Computed values

* interstitial H at the coincidence interface of C54 TiSi2(001) with Ru(0001), one solute atom per 0.79 nm², matched at 1:3 surface cells, rotated by 29.9°, Ru strained by 2% and 1.4%, with a the shortest axis and c the longest: r2SCAN meta-GGA (remark: not checked against measurements; an idealized interface, with no sites tried inside the Ru; the conductor would break within itself first) free-surface segregation energy from an interstitial site in bulk TiSi2 (negative if bound) (solute on the TiSi2 fracture surface) -0.77 eV
* interstitial O at the coincidence interface of C54 TiSi2(001) with bcc Ta(110), one solute atom per 1.18 nm², matched at 6:15 surface cells, rotated by 10.7°, Ta strained by 1.6% and 0.2%, with a the shortest axis and c the longest: r2SCAN meta-GGA (remark: not checked against measurements; an idealized interface, with no sites tried inside the Ta; the conductor would break within itself first) free-surface segregation energy from an interstitial site in bulk TiSi2 (negative if bound) (solute on the Ta fracture surface) -4.32 eV